- Ag3Cu4 (#139): MACE-MPA-0 (machine-learned potential) bulk elastic modulus 100 GPa
- In2AlAs3 (#20): PET-OMAD-S (machine-learned potential) VRH shear modulus G 26.96 GPa, Hill Young's modulus EH 69.90 GPa, Poisson's ratio (Voigt–Reuss–Hill average) 0.297, estimated Vickers hardness (empirical correlation) 4.070 GPa, polycrystalline longitudinal elastic wave velocity vl 4.290 km/s, polycrystalline transverse sound velocity 2.307 km/s